First-principles data

compound  space group  case  method  least vertical distance from the electrons' band to the next, near its edge, in HSE06, up to 5 eV [eV]
InAlO3  Pnma  -  HSE  0.81
pseudowollastonite-type BaGeO3  C2/c  carriers: electrons  HSE  1.24
melilite-type barium magnesium disilicate  -  -  HSE  1.05
Ag2CdO4  I41/amd  -  HSE  0.00
spinel magnesium gallate  Fd-3m  -  HSE  2.89
gallium phosphate (GaPO4)  P21/c  carriers: electrons  HSE  1.50
MgGaAlON2  Cmc21  -  HSE  2.48